{"formula": "solid Ag(C8H23Si3)(C11H20N2) (C8H23Si3 has SMILES CC[Si-]([Si](C)(C)C)[Si](C)(C)C, C11H20N2 has SMILES CC(C)(C)n1[c-][n+](C(C)(C)C)cc1)", "case": "P-1 phase, molecular solid, 2 formula units in each primitive cell", "xc": "PBE0-D4//rev-vdW-DF2", "remark": "the same calculation in rev-vdW-DF2 missed its lab check on differences between like compounds; melting and decomposition are ignored; this method overstates metal-organics' vapor pressures, on average over tenfold; a very soft mode may overstate the entropy and pressure", "vapour pressure at 150 °C expressed as log₁₀(p/Pa)": 3.0, "vapour pressure at 200 °C expressed as log₁₀(p/Pa)": 4.7, "vapour pressure at 250 °C expressed as log₁₀(p/Pa)": 6.1}